DFT results

transition-state theory on rev-vdW-DF2//r²SCAN+rVV10 (no better than guessing on published processes) predicts that the initial uptake of bis(ethylcyclopentadienyl)ruthenium after the inhibitor acetic acid (100 Pa; a layer with a one-molecule gap in each cell wherever it stays) on uncovered Ru(0001) vs. NH2/NH-terminated amorphous Si3N4 (4.3 and 4.3 per nm² respectively) (precursor pressure at the surface 10 Pa) (remark: this method missed its lab check on sticking probabilities; first steps on ideal surfaces, not a film's selectivity; one patch of a glass that a learned potential made; the slab has a lower form; this approach missed its lab check on selectivity; uptake on Ru(0001) is rough; uptake on Si3N4 is rough) has a log10 of the uptake rate ratio of Ru(0001) to Si3N4 at 150 °C of 20.0, a log10 of the uptake rate ratio of Ru(0001) to Si3N4 at 250 °C of 16.1 and a log10 of the uptake rate ratio of Ru(0001) to Si3N4 at 350 °C of 13.5.